Calculated properties

a single Mo adatom on Hf(0001)
functional: GGA-PBEsol
remark: the same calculation in r2SCAN+rVV10 missed its lab check on metal adatoms; functionals disagree on its spin
energy change on adsorbing an isolated atom on the surface (negative if bound): -4.921 eV

glassy InGaZnO4, In atom (bonded to 5 O at 2.09 to 2.31 Å), defect-free, quenched sample 8
functional: r²SCAN with semicore states
remark: such values missed their lab check, which had only other elements; a learned potential made the glass
¹¹⁵In NMR quadrupolar coupling parameter C_Q: 486 MHz

alpha-Al2O3 in R-3c, Ge on Al's site, charge -3, Ge relaxed off the site, no free-carrier scattering, averaged over directions
functional: r²SCAN + T-matrix and Boltzmann transport
remark: this method missed its lab check on dopants that give free carriers; the defect's scattering is probably a little low; may not be converged in the phonon mesh
defect concentration for a 10% reduction in lattice thermal conductivity at 300 K: 9.5e+18 cm⁻³
defect concentration for a 50% reduction in lattice thermal conductivity at 300 K: 1.5e+20 cm⁻³

Ni(CH2CHCH2)(ad) → Ni(CH2CHCH)(ad) + H(ad) on Al/Ni-terminated NiAl(110) precovered with 12.8 × 10¹⁴ Al atoms/cm², 0.94 nm² cell
functional: harmonic transition-state theory on RPBE//rev-vdW-DF2
remark: the barrier may be too high, as the path starts above the reactants' lowest state; the surface itself rearranges; the barrier may be too low, as DFT didn't follow the whole path
200 °C forward rate constant, log10(k/s⁻¹): -10.6
300 °C forward rate constant, log10(k/s⁻¹): -6.7
400 °C forward rate constant, log10(k/s⁻¹): -3.9
log10 of the reverse rate constant in s⁻¹ at 300 °C, per site at unit coverages: 3.5

reaction Ru(acac)2* → Ru(acac)* + acac* on Al-terminated RuAl(100), acac: acetylacetonate
functional: RPBE//rev-vdW-DF2
E_a from the adsorbed reactant: 0.66 eV

pseudomorphic Rh on a WS2 monolayer, 3 monolayers
functional: r²SCAN+rVV10
work function (WF): 4.65 eV
min. distance, first deposited layer to substrate sulfur atoms: 2.31 angstrom
Bader partial charge per atom in the first layer: 0.04 e
size of the outermost atomic layer's Hirshfeld spin moment, per atom: 1.43 μ_B
d-band centre of the outermost atomic layer, referenced to the Fermi energy: -1.49 eV

gas-phase dissociative ionization e⁻ + GeMe(NH2)3 → Ge(NH2)3⁺ + CH3 + 2 e⁻
functional: B2GP-PLYP-D3(BJ)//ωB97X-D3(BJ)
remark: not checked against measurements
minimum energy thermochemically required for the reaction at 0 K: 9.30 eV

amorphous In-Ga-Zn oxide (In:Ga:Zn = 3:1:2), O atom (bonded to 2 In and 1 Ga; 3.38 Å from the defect) at interstitial H (charge +1; as a hydroxyl; nearest metals In at 2.6 Å, In at 2.6 Å, In at 2.7 Å, In at 3.1 Å and In at 3.3 Å)
functional: HSE06 on r²SCAN geometries
remark: such values missed their lab check; a learned potential made the glass
¹⁷O quadrupole coupling C_Q (eQV_zz/h): 5.67 MHz

single Nb adatom on the Si-terminated (10-10) surface of C40-NbSi2, top atoms shifted to the lowest form found in the cut's own cell
functional: r²SCAN
remark: this method missed its lab check on pure metals' adatoms; its lowest form is Nb on Si's site plus Si adatom; a lower path may exist; may not be converged with the cell's size; uses lower magnetic states in which it wasn't relaxed
migration barrier along [010]: 1.71 eV
sum of formation and migration energies for diffusion along [010], stoichiometric composition at 300 °C: 3.22 eV
transition-state energy relative to the unreconstructed defect for migration along [010]: 1.26 eV

cubic Ta in Im-3m, one carbon atom captured by a single vacancy, C next to 6 Ta
functional: r²SCAN
remark: rough, from a coarse k-mesh
relaxation volume ΔV_rel: -1.0 Å^3

cubic NZr in Fm-3m, Sn diffusion by exchange with a vacancy, on N's site, paired with a vacancy of N
functional: optB86b-vdW on r²SCAN geometries
remark: the same calculation in r2SCAN missed its lab check
E_a for diffusion at constant c_v: 2.96 eV

isolated neutral Hg–Tl diatomic system, lowest electronic state found, head-on collision, by centre-of-mass energy
functional: scalar-relativistic PBE0
remark: not checked against measurements
minimum interatomic separation R_min in a collision at 300 eV: 1.070 angstrom
minimum interatomic separation R_min in a collision at 1000 eV: 0.809 angstrom
minimum interatomic separation R_min in a collision at 3000 eV: 0.605 angstrom

β-phase Si3N4(0001) with 6.0 NH2 and 6.0 NH per square nanometre and SnCl4 adsorbed on it, coverage 0.67 per nm², intact
functional: HSE06-D3//r²SCAN+rVV10
remark: not checked against measurements
ΔE_ads (negative means binding): -1.33 eV

gas-phase reaction [GaMe]2 → 2 GaMe
functional: CCSD(T)//PBE0-D3(BJ)
dissociation enthalpy at 298 K: 25.4 kJ/mol

6.25% Ce-substituted polar orthorhombic ZrO2 (Pca21) with layer-by-layer dopant filling of adjacent cation planes normal to b, stress-free, Zr30Ce2O64 cell, uniform polarization reversal with the polar and spacer layers swapping roles
functional: HSE06 on r²SCAN+rVV10 geometries
computed band gap E_g (at the transition state): 4.18 eV

aqueous ligand substitution [CoCl5(H2O)]²⁻ + Cl⁻ → [CoCl6]³⁻ + H2O
functional: ωB97M-V/SMD//B3LYP-D4 with 12 explicit outer waters
remark: this method missed its lab check; the method's mean absolute error on like measurements is 1.8 log units; a species may have a lower form; a closed shell was kept, though an open one is lower; a species often fell apart among outer waters
common logarithm of the equilibrium binding constant at 25 °C: -7.3
standard Gibbs free energy of reaction at 25 °C: 41.9 kJ/mol

(001) SnF4, reaction Sn* + 4 F* + TMEDA(g) → Sn vacancy + SnF4(TMEDA)(g) (TMEDA = tetramethylethylenediamine) at a top Sn atom (originally bonded to 6 F), 1.65 nm² cell
functional: r²SCAN+rVV10
remark: not checked against measurements
overall reaction energy, normalised to the number of atoms removed: 1.85 eV

the reaction Ru(cyclo[C(CHCH3)CHCHCHCH])(dmpd)* → Ru(dmpd)* + cyclo[C(CHCH3)CHCHCHCH]* on Ru(10-11), dmpd: 2,4-dimethylpentadienyl
functional: optB88-vdW//rev-vdW-DF2
remark: this method puts whole depositions too far uphill; close to its periodic image, so may depend on the cell's size
ΔE_rxn (species adsorbed separately): -0.98 eV

tetragonal (P42/nmc) Hf0.5Zr0.5O2 with Al on 6.25% of the cation sites and compensating vacancies on 1.56% of the O sites, clamped to the polar phase's (111) plane at -3% biaxial strain, in its own lowest orientation, one quasi-random Hf15Zr15Al2O63 cell
functional: r²SCAN+rVV10
remark: the tetragonal cell is distorted, and is tetragonal only on average
mean Z* of Al: 3.31 e
mean Z* of Hf: 5.12 e
mean Z* of Zr: 5.21 e
mean Z* of O: -2.56 e

tetragonal (P42/nmc) HfO2 with uncompensated O vacancies on 3.12% of the O sites, stress-free, Hf32O62 cell
functional: GGA-PBEsol
remark: not checked against measurements
computed band gap E_g (counting any defect levels): 1.24 eV

methylated a-SiO2 slab modeling SiOCH, bearing 2.8 Si-CH3 groups and 1.4 OH groups per nm², Si3H8 adsorbed, 1.45 nm² cell, gas at 10 Pa
functional: transition-state theory on ωB97M-V//r²SCAN+rVV10
remark: not checked against measurements; one patch of a glass that a learned potential made; the slab may have a lower form
log10(equilibrium coverage) of the molecularly adsorbed species at 250 °C, as a fraction of sites and with reactions neglected: -8.0

LaSi2 in I41/amd, Si vacancy
functional: PBEsol + defect scattering theory
remark: not checked against measurements
Tr(Δρ_0)/(3c) (c → 0): 19.2 μΩ cm per at.%

gas-phase dissociation GeMe3⁻ → GeMe2⁻ + CH3
functional: ωB97M-V//ωB97X-D3(BJ)
remark: not checked against measurements
D(0 K): 2.76 eV

transition state 3 for aqueous-phase rupture of the Si–N bond by HCl in a Si(NH2)2F-NHSiH3 cluster representing silicon nitride, 3 further explicit waters, etchant at 1 mol/L, its parts already together, associative path; at this point: H transfer
functional: ωB97M-V/SMD//B3LYP-D4
Si–N(leaving group) Wiberg bond index: 0.62
net atomic charge of the silicon centre from intrinsic atomic orbitals: 1.83 e
IAO charge on the leaving N: -1.08 e